Computed values

Formula	Space group	System	Method	Remark	Total spin-up minus spin-down population of the Sb atoms [electrons]	Total spin-up minus spin-down population of the Si atoms [electrons]	Total spin-up minus spin-down population of the Zn atoms [electrons]
diamond cubic Si	Fd-3m	Sb on Si's site next to Zn on Si's site, charge 0, spin 1/2, about Cs symmetry	r2SCAN on HSE06 geometries	probably depends on the cell's size	0.00	0.90	0.10